First-principles data

Within PBEsol, Co1 Cu2 Ti1 (space group P4mm, No. 99) is found to have a resistivity times mean free path, ρλ (along c) of 41.53 10⁻¹⁶ Ω m². Within PBEsol, rutile IrO2 (at 2 GPa) is found to have a resistivity times mean free path, ρλ (along c) of 15.28 10⁻¹⁶ Ω m². Within PBEsol, Ti3CN2 (space group I4/mmm) (on the lattice of Hf3CN2) is found to have a resistivity times mean free path, ρλ (along c) of 18.31 10⁻¹⁶ Ω m². Within PBE+D3(BJ), 1T-TiTe2 (space group P-3m1) (remark: doubtful) is found to have a resistivity times mean free path, ρλ (along c) of 45.94 10⁻¹⁶ Ω m².